Computed values

GGA-PBEsol gives AgBMgO3 (P63/mmc, hexagonal) (remark: doubtful) a harmonic mean of the directional hole effective masses of 1.236 m₀. revPBE predicts that cesium hexafluorohafnate (P-3m1, trigonal) has a harmonic mean of the directional hole effective masses of 2.642 m₀. Experimentally, unstrained CdSe (P63mc) has a hole mass of 0.6 m_e. r2SCAN+rVV10 gives sphalerite-type cadmium selenide (+1% biaxial strain in the (001) plane) a harmonic mean of the directional hole effective masses of 0.213 m₀, a strain-induced change in total energy of 0.626 meV atom⁻¹ and a mean in-plane normal stress in the tension-positive convention of 0.383 GPa. LDA gives ScSbSe2Te (R3m) a harmonic mean of the directional hole effective masses of 0.435 m₀. rev-vdW-DF2 gives GaB2N3 (Cmcm) (on the lattice of AlB2N3) a harmonic mean of the directional hole effective masses of 0.832 m₀. GLLB-SC gives Na2PdC2 (P-3m1) (remark: doubtful) a harmonic mean of the directional hole effective masses of 0.818 m₀. GGA-PBE gives CsI (Fm-3m) a harmonic mean of the directional hole effective masses of 1.179 m₀. GGA-PBE predicts that B12PbSn (P4/mmm, tetragonal) (remark: doubtful) has a harmonic mean of the directional hole effective masses of 0.415 m₀. GGA-PBEsol predicts that a two-dimensional structure of In8SSe5Te2 (+3% uniaxial strain in its plane, at right angles to a shortest lattice vector, other dimensions held) has a harmonic mean of the directional hole effective masses of 3.734 m₀, a strain-induced change in total energy of 4.863 meV atom⁻¹ and an in-plane uniaxial stress (+ tensile, − compressive) of 1.466 N/m. GGA-PBE predicts that HfO8PbSi2 (Pmmm, orthorhombic) has a harmonic mean of the directional hole effective masses of 2.195 m₀. rVV10 gives Br2F2Sn (Cmmm, orthorhombic) (-1.2% biaxial strain in the (010) plane) (remark: doubtful) a harmonic mean of the directional hole effective masses of 3.247 m₀. r²SCAN predicts that Cd4SSe5Zn2 (P3m1, trigonal) (-1.5% biaxial strain in the (0001) plane) has a harmonic mean of the directional hole effective masses of 0.353 m₀, a strain-induced change in total energy of 4.018 meV atom⁻¹ and a mean in-plane normal stress in the tension-positive convention of -1.490 GPa. GGA-PBE gives AgLiO (P-42m, tetragonal) a harmonic mean of the directional hole effective masses of 0.911 m₀. GGA-PBE predicts that TiGe3O8 (Immm) has a harmonic mean of the directional hole effective masses of 1.549 m₀. GGA-PBEsol gives RbLiTa2O6 (R3m) a harmonic mean of the directional hole effective masses of 1.533 m₀. GGA-PBE gives AlGaO3 (Cm, monoclinic) (-3% biaxial strain in the (001) plane) a harmonic mean of the directional hole effective masses of 2.708 m₀, a strain-induced change in total energy of 20.16 meV atom⁻¹ and a mean in-plane normal stress in the tension-positive convention of -9.948 GPa.